1. gaseous As(OEt), name: ethoxoarsenic: ωB97M-V without VV10//ωB97X-D3(BJ) (remark: not checked against measurements) mean static electronic polarizability 9.43 Å³
2. wurtzite ZnO, palladium at an interstitial site: r2SCAN with HSE06 band edges (remark: a lower state may be missing; less sure for a partly filled d or f shell; the host's gap may be too narrow) transition level above valence band (+2/+1) 0.95 eV, transition level below conduction band (+2/+1) 1.60 eV, transition level above valence band (+1/0) 1.64 eV, transition level below conduction band (+1/0) 0.91 eV
3. bare Mo(110), TaCl5 adsorbed, 1.12 nm² cell: r2SCAN+rVV10 shortest distance from the molecule's Ta to the surface's Mo 2.76 Å, shortest distance from the molecule's Cl to the surface's Mo 2.46 Å, elongation of the molecule's most stretched Ta-Cl bond on adsorption 13 %, net Bader charge of the adsorbed molecule -1.38 e
4. amorphous TiO2 with 4.1 OH/nm², reaction Hf(MeCp)2Me2 → Hf(MeCp)2Me* + Me* (Hf(MeCp)2Me2 = dimethylbis(methylcyclopentadienyl)hafnium), 1.46 nm² cell: rev-vdW-DF2//r2SCAN+rVV10 (remark: not checked against measurements; one patch of a glass that a learned potential made; the path runs on past a lower product) reaction energy (from the separated reactants to the adsorbed products) -0.82 eV
5. an adlayer of CO on Si-terminated hexagonal MoSi2(10-11), 1.07 nm² cell: RPBE//rev-vdW-DF2 (remark: not checked against measurements; the surface itself rearranges) mean adsorption energy per adsorbate (negative if bound) (11.2 per nm²) -0.16 eV
6. alpha-Si3N4 (P31c), substitutional beryllium on the silicon site, on the 6c site with 4 N neighbours at a mean 1.73 Å: DD-RSH-CAM distance from the Be atom to its nearest neighbour, N (charge 0) 1.68 Å, displacement of the Be atom from the lattice site (charge 0) 0.08 Å, distance from the Be atom to its nearest neighbour, N (charge -1) 1.70 Å, displacement of the Be atom from the lattice site (charge -1) 0.09 Å, distance from the Be atom to its nearest neighbour, N (charge -2) 1.73 Å, displacement of the Be atom from the lattice site (charge -2) 0.01 Å
7. a free-standing (010) film of 6 cation layers cut from polar orthorhombic (Pca21) Hf0.5Zr0.5O2, polar axis c, Hf and Zr in alternate planes, with 2 HCl taken up on each face per 27 Å² cell: r2SCAN+rVV10 (remark: not checked against measurements) surface stress along the cell's 5.06 Å edge (positive if tensile) -1.81 N/m, surface stress perpendicular to the cell's 5.06 Å edge (positive if tensile) -2.15 N/m, magnitude of the shear surface stress along the cell's 5.06 Å edge 0.13 N/m
8. Zr + Re system (two neutral atoms in free space), lowest electronic state found, the interaction energy over the bare nuclei's repulsion: scalar-relativistic r2SCAN (remark: not checked against measurements) screening function (0.35 Å apart) 0.0818, screening function (0.4 Å apart) 0.0642, screening function (0.45 Å apart) 0.0507, screening function (0.5 Å apart) 0.0397, screening function (0.6 Å apart) 0.0252, screening function (0.7 Å apart) 0.0168
9. Al-terminated C15 Al2Lu(100) with a flat, clean surface, primitive surface cell: LAK + Boltzmann transport (remark: the same calculation in r2SCAN missed its lab check on pure metals) diffuseness 1 - p of electron scattering (share of drift momentum lost, 0 if specular) 0.339, added resistivity times thickness per surface of a thick film (averaged over current directions) 8.24 μΩ cm nm, added resistivity times thickness per surface of a thick film (current along the less resistive of two perpendicular surface axes) 7.86 μΩ cm nm, added resistivity times thickness per surface of a thick film (current along the more resistive of two perpendicular surface axes) 8.60 μΩ cm nm, diffuseness 1 - p of electron scattering (share of drift momentum lost, 0 if specular) (before relaxation) 0.353, added resistivity times thickness per surface of a thick film (if it were fully diffuse) 24.32 μΩ cm nm
10. amorphous Al2O3 with 7.2 OH per nm², N,N-dimethylaniline adsorbed, 1.11 nm² cell: transition-state theory on rev-vdW-DF2//r2SCAN+rVV10 (remark: not checked against measurements; one patch of a glass that a learned potential made; the slab has a lower form) Arrhenius activation energy of molecular desorption (250 °C) 1.12 eV, log10 of the rate constant of molecular desorption in s⁻¹ (150 °C) 6.0, log10 of the rate constant of molecular desorption in s⁻¹ (250 °C) 8.6, log10 of the rate constant of molecular desorption in s⁻¹ (350 °C) 10.3, log10 of the rate constant of molecular desorption in s⁻¹ (450 °C) 11.5
11. pristine platinum (111) surface, one impact of a neutral 6.8 eV Xe atom, incident at 45° from the normal, on a line that passes 0.92 Å from Pt at the top and 1.05 Å from Pt at the top, slab at 0 K, depths below the host's highest atom, negative above it: r2SCAN molecular dynamics (remark: one trajectory, not a mean) distance from the projectile to its nearest atom (at 1.3 fs) 4.44 Å, distance from the projectile to its nearest atom (at 24 fs) 3.91 Å, distance from the projectile to its nearest atom (at 44.4 fs) 3.50 Å, distance from the projectile to its nearest atom (at 64.9 fs) 3.17 Å, distance from the projectile to its nearest atom (at 85.6 fs) 2.82 Å, distance from the projectile to its nearest atom (at 107.4 fs) 2.27 Å
12. a-InGaZnO4 (cooling rate 3 K/ps), Zn atom (with a share of the trapped electrons; neighbours O at 1.97, 1.98 and 1.99 Å; nearest metal In at 2.58 Å; 1.99 Å from the defect) at an O vacancy (charge 0; the missing O was bonded to 1 In, 1 Ga and 1 Zn; nearest metals In at 1.7 Å, Zn at 2.0 Å, Ga at 2.1 Å, Zn at 2.8 Å and Ga at 3.1 Å): r2SCAN (remark: not checked against measurements; a learned potential made the glass; it may ionize in a larger cell; with the core hole its sign may differ) initial-state Zn 1s binding-energy shift (relative to its element's mean in the defect-free film) 0.55 eV, initial-state Zn 1s binding-energy shift (relative to the same atom without the defect) 0.26 eV
13. orthorhombic HfRhSi (Pnma), r2SCAN structure, axes b < a < c: PBEsol mean Fermi velocity 2.84 ×10⁵ m/s
14. clean (110) surface of tungsten, reaction WOCl4 → WOCl3* + Cl* at a full inhibitor layer of butanethiol (bound by BuSH → C4H9* + S* + ½ H2; 2.7 per nm²), 1.48 nm² cell, gas at 10 Pa: transition-state theory on rev-vdW-DF2//r2SCAN+rVV10 (remark: not checked against measurements; an unconfirmed saddle; each molecule is taken to wait as the bound ion; the inhibitors move aside, over an unknown barrier; the top may be a constrained point on the way into the layer; with estimated vibrations) log10 of the reverse rate constant in s⁻¹ (400 °C) 2.5
15. CHCHCHCHCHC adsorbate on Ru/Si-terminated RuSi(110) in the CsCl structure: rev-vdW-DF2 net Bader charge on the adsorbate -1.98 e, work function change on adsorption (one adsorbate per 0.97 nm²) -0.67 eV, highest harmonic wavenumber of the adsorbate 3083 cm-1
16. cubic RhSi (P213), free-standing wire, 1.06 nm across and running along [100],, 32 atoms per repeat, as Rh16Si16: RPBE on rescaled r2SCAN geometries (remark: not checked against measurements) excess energy over the bulk crystal (0 K) 0.433 eV/atom, excess energy per nominal surface area (0 K) 1.39 J/m²